Simulation summary

## ilmenite-type ZnSiO3 (space group R-3), Ge substituting for Zn, 1 in 8
HSE06 results
substitution energy: 2.80 eV

## strontium palladium copper arsenide Sr₂PdCuAs₄, (110)-oriented film, ca. 8 Å thick, in the ordered crystal's own setting, outermost Pd sites occupied by Ni
PBEsol results
work function: 3.72 eV

## potassium scandium oxide KScO₂ (space group P6₃/mmc, no. 194), S-on-O substitution (S_O), 1 in every 16 substituted
HISS results
calculated widest gap near the Fermi level: 5.366 eV
calculated gap between filled and empty levels: 5.366 eV

## ordered Hf₀.₅Ti₀.₅TaGe (100) (space group I4mm, no. 107), 7.6 Å thick film
PBEsol results
surface energy: 2.46 J/m2